Simulation summary

With r2SCAN meta-GGA, we obtain for Cu substituting for Ga near the a-Al2O3/a-InGa3Zn2O8 interface (0.4 Å deep in the a-InGa3Zn2O8 layer measured from interface 1, bonded to 4 O) (remark: one site in one model; one charge is only metastable; the glass itself may hold the carrier; not converged with the cell's size) a transition level above valence band of amorphous InGa3Zn2O8 (-1/-2) of 1.83 eV.
Calculations on an oxygen–silicon divacancy in disilicon dinitride oxide (space group Cmc21, orthorhombic) (ground-state structure at each charge state q) with r2SCAN meta-GGA (remark: the supercell may bias an open shell's anisotropy; not checked against measurements) yield a slope of the formation energy with tensile biaxial strain in the (001) plane (charge -1, Fermi level at the valence band top) of -116 meV/% and a slope of the formation energy with tensile strain under uniaxial stress along [100] (charge -1, Fermi level at the valence band top) of 1 meV/%.
Calculations on the gas-phase protolysis MnCp2 + CH3OH → Mn(CH3O)Cp + CpH with ωB97X-D3(BJ) (remark: a ground state's spin is unsure) yield a reaction entropy at 298 K and 1 bar of 30.2 J/(mol K) and a zero-point contribution to the reaction enthalpy of -1.3 kJ/mol.
With r2SCAN + one-dimensional multiphonon theory with HSE06 coupling, we obtain for P substituting for N complexed with a Ga interstitial in hexagonal gallium mononitride (overall spin moment 0 μB when the defect charge is +3, 1 μB when it is +2, metastable arrangement when it is +3) (remark: one charge is never the lowest (negative U); from an extrapolated curve; other routes probably dominate; such values missed their lab check badly, and real capture can be far faster) a direct multiphonon capture cross-section at 300 K (electron capture at charge +3) of 5.7e-14 cm².
With r2SCAN ΔSCF on r2SCAN+rVV10 geometries, we obtain for a surface Rh atom (bonded to 9 Rh, and to C and 2 Co of the adsorbate; 0.1 Å above the adsorbate-free surface's top heavy atom) beside intact adsorbed dicobalt hexacarbonyl tert-butylacetylene on clean Rh(111) (surface concentration Γ = 1.01 nm⁻²) (remark: its lab check passed, but had no case like this; partly dissociated, with a bond stretched by over 18%; at best metastable, as a reacted form is lower) a core-level Rh 3d5/2 binding energy (from the Fermi level, calibrated to one measured line) of 307.30 eV, a core-level Rh 3d5/2 binding-energy shift (relative to the substrate's own line) of 0.08 eV, an initial-state part of the Rh 3d5/2 shift (relative to the substrate's own line) of -0.09 eV and a final-state (screening) part of the Rh 3d5/2 shift (relative to the substrate's own line) of 0.17 eV.
With DFT (PBEsol), we obtain for the band of the Zr-O stretch of OH bonded to Zr (mixed with the motion of the slab's own bonds; one mode per cell) at the reacting site after the step Zr-O-H* + HfCl4 → Zr-O-HfCl3* + HCl (earlier: ZrCl4 binds at O-H and loses Cl as HCl, then H2O replaces the grafted group's Cl with OH, releasing HCl (three times)) on hydroxylated (101) face of α-cristobalite SiO2 with 4.9 OH nm⁻² present as single silanols (cell area 1.6 nm²) (remark: the product may have lower forms) a mean length of the stretching bonds of 1.972 Å.
Calculations on an O atom (neighbours In at 2.06 Å (which has 5 O), In at 2.08 Å (5 O), In at 2.08 Å (5 O); 2.52 Å from the defect) at an O vacancy (charge +2; the missing O was bonded to 4 In; nearest metals In at 2.4 Å, In at 2.4 Å, In at 2.4 Å, In at 2.5 Å and In at 3.1 Å) in In2O3 in the amorphous phase with r2SCAN meta-GGA (remark: such values missed their lab check; a learned potential made the glass) yield a quadrupole coupling C_Q of ¹⁷O of 4.04 MHz and a field-gradient asymmetry η of 0.47.
Calculations on Sc on Si's site next to Sc on Si's site in 4H-SiC (space group P63mc) (4H polytype, charge -1, spin 1/2, on the quasi-cubic site of Si and the quasi-cubic site of Si, about C1 symmetry, nucleus: C with 4 Si at 1.89 to 1.92 Å, 3.02 Å from the atom with the most spin) with DD-PBE0 on HSE06 geometries yield an isotropic ¹³C hyperfine coupling a of 7.91 MHz, an axial ¹³C hyperfine coupling b (A∥ = a + 2b) of 3.79 MHz and a net spin on the atom (in its Voronoi cell) of 0.033 electrons.
With r2SCAN+rVV10, we obtain for a freestanding (100)-oriented film of GeO2 in the α-PbO2 structure (Pbcn, 2 cation layers thick) (orientation given in the axes of a 4.3 × 5.3 × 4.8 Å cell, both faces clean) (remark: not checked against measurements; the film left that phase as it relaxed, and what it became depends on the search) a spacing between cation layers 1 and 2 (counted from the surface, mean of both faces) of 1.983 Å.
With r2SCAN meta-GGA, we obtain for F substituting for O complexed with a Ti vacancy in rutile (titanium(IV) oxide) (charge -3, atom: F with 2 Ti at 1.95 to 2.02 Å, part of the defect) a Bader charge of F (ground state) of -0.73 e.
Calculations on a near-interface interstitial O atom in the Al2O3-on-Al0.25Ga0.75N(0001) stack (5.9 Å into the Al0.25Ga0.75N from interface 1, the Ga face, (0001), of Al0.25Ga0.75N against Al2O3, bonded to 1 Al + 3 Ga at charge +2, bonded to 1 Al + 2 Ga at charge -2, Fermi level at the VBM of Al0.25Ga0.75N, against O2 molecules) with HISS (remark: one site in one model; includes a wider rearrangement of the stack; the defect moves or rebonds away from this site; not checked against measurements) yield a formation energy (charge +2) of -2.80 eV and a formation energy (charge +1) of -0.82 eV.
With RPBE at r2SCAN's lattice, we obtain for Si substituting for La complexed with Sr substituting for La in hexagonal lanthanum(III) oxide (space group P-3m1, trigonal) (charge 0, C1 but nearly Cs symmetry, local vibrational mode: the 2nd highest of 4) (remark: its lab check passed, but had no case like this) a harmonic wavenumber of 825 cm-1.
Calculations on H at an interstitial site near the interface between the WS2 monolayer and its amorphous HfO2 overlayer (0.4 Å inside 1L WS2 from interface #1, 1 O neighbours at charge +1, 1 Hf neighbours at charge -1) with HSE06+D3(BJ) (remark: one site in one model; its depth differs with its charge; this method missed its lab check) yield an effective correlation energy U (charge 0) of -3.44 eV.
With ωB97M-V/SMD//B3LYP-D4, we obtain for combined attack by H3PO4(aq) and H3O⁺(aq) on the SiON model cluster Si(NH2)3-OSiH3 with rupture of the Si–O bond (3 more waters included explicitly, 1 mol dm⁻³ etchant with its components already associated, proceeds associatively, not by the lowest path found) (remark: this method missed its lab check; a structure keeps a stray imaginary mode) a Gibbs energy barrier at 25 °C (largest rise from the reactants or any minimum reached first) of 77.2 kJ/mol.
Calculations on the reaction Si2H6* → SiH3SiH2* + H* on Si-terminated MnP-type RhSi(011) (axes b < a < c) precovered with 4.4 CH2CHCH2 per nm² (surface cell area 1.58 nm²) with harmonic transition-state theory on r2SCAN+rVV10//rev-vdW-DF2 (remark: the same calculation in rev-vdW-DF2 missed its lab check on clean surfaces' barriers; the layer rearranges into a higher form than its reference, and a lower one may exist; the barrier may be too high, as the path starts above the reactants' lowest state; the saddle is mainly another motion than the bond's breaking) yield a log10 of the backward rate constant in s⁻¹ (300 °C, per site at unit coverages) of -7.2.
Calculations on the reaction H2O* + O* → 2 OH* on Al/Rh-terminated RhAl(110) precovered with 8.9 O per nm² (surface cell area 1.01 nm²) with rev-vdW-DF2 (remark: not checked against measurements; the surface itself rearranges; the layer rearranges into a higher form than its reference, and a lower one may exist; may include a further rebuilding of the surface) yield a reaction energy (each species adsorbed separately) of -0.55 eV.
With r2SCAN meta-GGA, we obtain for an O atom (neighbours Zn at 2.00 Å (which has 4 O), In at 2.08 Å (3 O), In at 2.10 Å (4 O); 3.73 Å from the defect) at an O vacancy holding one H (charge 0; as H on metal; the missing O was bonded to 2 In and 2 Zn; nearest metals Zn at 1.8 Å, Zn at 2.1 Å, In at 2.5 Å, In at 2.8 Å and In at 3.1 Å) in amorphous In-Zn-O with In:Zn = 2:1 (remark: a learned potential made the glass; it may ionize in a larger cell; this form is never the stable one in HSE06) a net s spin on the atom (in its PAW sphere) of 0.008 electrons and a net p spin on the atom (in its PAW sphere) of 0.076 electrons.
With r2SCAN meta-GGA, we obtain for O substituting for Se complexed with P substituting for Se in 2H-tungsten(IV) selenide (space group P63/mmc, hexagonal) (2H polytype, at the measured lattice, charge -1, C3v symmetry, local vibrational mode: the 4th highest of 5, 2-fold degenerate) (remark: may lie within the host's longitudinal optical band) a harmonic wavenumber of 326 cm-1.
With r2SCAN meta-GGA, we obtain for S on a lattice site complexed with S on a lattice site in cubic diamond (carbon) (ground-state structure at each charge state q) a lowest principal value of the elastic dipole (positive if it expands the crystal) (charge +2, Fermi level at the valence band top) of 46.9 eV, a middle principal value of the elastic dipole (positive if it expands the crystal) (charge +2, Fermi level at the valence band top) of 46.9 eV and a highest principal value of the elastic dipole (positive if it expands the crystal) (charge +2, Fermi level at the valence band top) of 57.1 eV.
Calculations on magnesium at the coincidence-lattice interface between the (001) faces of Cu and TiN (0.83 nm² of interface per solute atom, surface cell ratio 13:9, relative rotation 33.7°, residual TiN strain 1.5% / 1.5%) with DFT (PBEsol) (remark: not checked against measurements; an idealized interface, with no sites tried inside the TiN) yield a segregation energy from a substitutional site in bulk Cu (negative if bound) (most stable site) of -0.72 eV.
With optB86b-vdW on r2SCAN geometries, we obtain for Ag on Al's site in ScAl (space group Pm-3m) (rich limits set by the pure elements or spontaneous vacancies, ignoring other compounds) (remark: not checked against measurements) a solution energy (Sc-rich, Ag from bulk Ag) of -0.57 eV and a solution energy (Al-rich, Ag from bulk Ag) of 0.39 eV.
Calculations on an Al atom (bonded to 3 N, and to Co of the surface) of intact adsorbed Al(NMe2)3 on CoSi2(111) without adsorbates, its outer trilayer consisting of one Co plane between two Si planes (surface concentration Γ = 0.91 nm⁻²) with PBEsol ΔSCF on r2SCAN+rVV10 geometries (remark: not checked against measurements) yield a core-level Al 2p3/2 binding-energy shift (relative to Al bonded to 3 N in gaseous Al(NMe2)3, after adding the adsorbate-free surface's work function) of -0.21 eV.
Calculations on the band of the Hf-N stretch of N bonded to two C and Hf (one mode per cell) at the reacting site before the step N-Hf(NH2)(NEtMe)2* + NH3 → N-Hf(NH2)2(NEtMe)* + HNEtMe (earlier: Hf(NEtMe)4 binds at N-H and loses NEtMe as HNEtMe, then NH3 replaces the grafted group's NEtMe with NH2, releasing HNEtMe) on β-Si3N4(0001) with 6.0 NH2 and 6.0 NH per nm² (1.5 nm² cell) with rev-vdW-DF2 (remark: such values missed their lab check in r2SCAN+rVV10; less sure, as it couples to atoms that were held) yield a harmonic wavenumber of 503 cm-1.
Calculations on MoO2I2* dissociation to MoO2I* + I* on Zn/Mo(110) with 14.3 Zn atoms/nm² (surface cell area 1.12 nm²) with rev-vdW-DF2 yield a Mo-I distance in the transition state (breaking bond) of 3.50 Å, a magnitude of the transition state's imaginary frequency (rigid slab) of 26 cm-1, a net Bader charge on the adsorbate in the transition state of -1.23 e and a zero-point correction to the forward barrier of 0.00 eV.
With LAK on r2SCAN geometries, we obtain for AlSb (F-43m) at a substitutional C doping level of 2.7×10²⁰ cm⁻³ (Al-site dopant fraction x = 1.56%) (ordered doping with neutral centers, lattice parameters constrained to undoped r2SCAN+rVV10 values, excluding spin-orbit coupling) (remark: not checked against measurements) a shift of the valence band edge on doping (aligned at the host's cores) of 0.004 eV, a spectral weight kept by the valence band edge of 98 %, a share of the valence band edge on C of 0.3 %, a spin splitting of the valence band edge (minority minus majority) of 0.007 eV, a shift of the conduction band edge on doping (aligned at the host's cores) of -0.007 eV and a spectral weight kept by the conduction band edge of 82 %.
Calculations on Ca in an interstitial position in zinc-blende indium monophosphide (space group F-43m, cubic) (lowest-energy structure on the migration pathway) with HSE06 hybrid DFT (remark: a rival form or path lies close; the same calculation in r2SCAN missed its lab check) yield a relaxation volume (charge +2, Fermi level at the valence band top) of 29.5 Å³ and a relaxation volume (charge +2, Fermi level at the conduction band bottom) of 57.9 Å³.
Calculations on the aqueous conversion of [Ru(C4H3O6)(OH)(H2O)2] (octahedral, triplet, ligand bound by 1 alcohol O and 2 carboxyl O, protonated at alcohol O) to [Ru(C4H4O6)(OH)2(H2O)] (trigonal bipyramidal, singlet, ligand bound by 1 alcohol O and 1 carboxyl O, protonated at alcohol O and carboxyl O) (balanced by liquid water; ligand, in any protonation state: L-tartrate) with PBE0-D3(BJ)/SMD//B3LYP-D4 with no outer waters (remark: not checked against measurements) yield a standard Gibbs energy change at 25 °C of 15.3 kJ/mol.
With HSE06 on r2SCAN geometries, we obtain for aluminium antimonide (space group F-43m, cubic) (fully relaxed (111)[-1-12] shear deformation) (remark: the same calculation in r2SCAN missed its lab check) an ideal shear strength (estimated at r2SCAN's peak strain) of 8.06 GPa.
With harmonic transition-state theory on RPBE//rev-vdW-DF2, we obtain for decomposition of adsorbed CH3C to adsorbed CH3 and adsorbed atomic carbon on Al-terminated NiAl(100) a log10 of the forward rate constant in s⁻¹ (200 °C) of -4.0, a log10 of the forward rate constant in s⁻¹ (300 °C) of -1.1, a log10 of the forward rate constant in s⁻¹ (400 °C) of 1.0 and a log10 of the backward rate constant in s⁻¹ (300 °C, per site at unit coverages) of -5.9.
Calculations on an oxygen–zirconium divacancy in hafnium zirconate (space group Pc, monoclinic) (1Hf+2Zr-coordinated O site (mean 2.11 Å), net spin polarization 0 μB in the 0 charge state and 1 μB in the -1 charge state) with HSE06 hybrid DFT (remark: one charge is never the lowest (negative U); the carrier changes its orbital on the way; the host also self-traps holes; from an extrapolated curve; such barriers missed their lab check, and real ones can be far lower) yield a Marcus capture barrier (hole capture at charge -1) of 0.25 eV.
Calculations on a Ni atom (bonded to 4 C, and to 2 Al and 2 Ru of the surface) of intact adsorbed NiCp2 on clean RuAl(110) surface (surface concentration Γ = 1.00 nm⁻²) with RPBE ΔSCF on r2SCAN+rVV10 geometries (remark: its lab check passed, but had no case like this; partly dissociated, with a bond stretched by over 18%; its calibration, in a metal, may not carry over; less sure for a transition metal in a compound) yield a core-level Ni 2p3/2 binding energy (from the Fermi level, calibrated to one measured line) of 852.49 eV.
With HSE06 ΔSCF on r2SCAN geometries, we obtain for the nearest metal to an H on metal at interstitial H (charge -1) in amorphous In-Ga-Zn oxide (In:Ga:Zn = 1:2:1) (remark: not checked against measurements; a learned potential made the glass; without the cell's charged background, about 0.2 eV higher per unit of positive charge; some sites include a lasting rearrangement of the glass; most sites probably have a lower form) a core-level In 3d binding-energy shift (relative to its element's mean in the defect-free film, mean over 4 sites where that is In) of 0.01 eV, a core-level In 3d binding-energy shift (relative to its element's mean in the defect-free film, lowest of 4 sites where that is In) of -0.33 eV and a core-level In 3d binding-energy shift (relative to its element's mean in the defect-free film, highest of 4 sites where that is In) of 0.41 eV.